DFT results

According to r2SCAN+rVV10, NpSc<sub>3</sub>Na<sub>3</sub>Se<sub>8</sub> (R-3m, No. 166) has a max. atomic-sphere spin moment m<sub>s</sub> of 3.04 Bohr magnetons. According to r²SCAN, Fe2VSn (Fm-3m) has a max. atomic-sphere spin moment m<sub>s</sub> of 2.21 Bohr magnetons. At the r2SCAN+U level, MnSO3 (P21/c) shows a max. atomic-sphere spin moment m<sub>s</sub> of 4.26 Bohr magnetons and an energy of the lowest competing magnetic order relative to the lowest altermagnetic order of -2.2 meV per magnetic atom. At the r2SCAN+U level, LiMgMoF6 (P-31c) shows a max. atomic-sphere spin moment m<sub>s</sub> of 1.76 Bohr magnetons. At the r²SCAN level, CrWP<sub>2</sub> (Pmc2<sub>1</sub>, No. 26) shows a max. atomic-sphere spin moment m<sub>s</sub> of 1.83 Bohr magnetons and an energy of the lowest competing magnetic order relative to the lowest altermagnetic order of -59 meV per magnetic atom. According to r²SCAN, Al<sub>6</sub>Mn<sub>6</sub>Hf (Imm2, No. 44) has a max. atomic-sphere spin moment m<sub>s</sub> of 2.96 Bohr magnetons and an energy of the lowest competing magnetic order relative to the lowest altermagnetic order of -56 meV per magnetic atom. At the r²SCAN level, AlMnP (Pnma, No. 62) shows a max. atomic-sphere spin moment m<sub>s</sub> of 2.21 Bohr magnetons and an energy of the lowest competing magnetic order relative to the lowest altermagnetic order of -41 meV per magnetic atom. At the r2SCAN+rVV10 level, ReK<sub>2</sub>Cl<sub>5</sub>F (I4mm, No. 107) shows a max. atomic-sphere spin moment m<sub>s</sub> of 1.34 Bohr magnetons. According to r²SCAN, InGaIrO6 (P-31c) has a max. atomic-sphere spin moment m<sub>s</sub> of 1.03 Bohr magnetons. At the r2SCAN+U level, MnMgTl<sub>2</sub>F<sub>6</sub> (Fm-3m, No. 225) shows a max. atomic-sphere spin moment m<sub>s</sub> of 4.30 Bohr magnetons. At the r²SCAN level, Ir<sub>6</sub>Ba<sub>4</sub>O<sub>19</sub> (I23, No. 197) shows a max. atomic-sphere spin moment m<sub>s</sub> of 0.43 Bohr magnetons. According to r²SCAN, RuCaF<sub>5</sub> (P2<sub>1</sub>/c, No. 14) has a max. atomic-sphere spin moment m<sub>s</sub> of 0.63 Bohr magnetons and an energy of the lowest competing magnetic order relative to the lowest altermagnetic order of -0.2 meV per magnetic atom. At the r²SCAN level, VZr<sub>2</sub>Si<sub>2</sub> (P4/mbm, No. 127) shows a max. atomic-sphere spin moment m<sub>s</sub> of 1.38 Bohr magnetons and an energy of the lowest competing magnetic order relative to the lowest altermagnetic order of -61 meV per magnetic atom. According to r2SCAN+U, RuNi<sub>2</sub>CaO<sub>6</sub> (R3, No. 146) has a max. atomic-sphere spin moment m<sub>s</sub> of 1.60 Bohr magnetons. According to r²SCAN, M-gadolinium niobate has a max. atomic-sphere spin moment m<sub>s</sub> of 6.88 Bohr magnetons. According to r²SCAN, MgSc<sub>4</sub>C<sub>2</sub>Te (P-6m2, No. 187) has a max. atomic-sphere spin moment m<sub>s</sub> of 0.12 Bohr magnetons, an average spin splitting within 1 eV below the valence band maximum of 0.005 eV, a mean spin splitting ⟨ΔE<sub>s</sub>⟩ of the empty bands (lowest 1 eV) of 0.017 eV, a maximal spin polarization P of the charge current of 0.0 % and an energy of the lowest competing magnetic order relative to the lowest altermagnetic order of 0.2 meV per magnetic atom.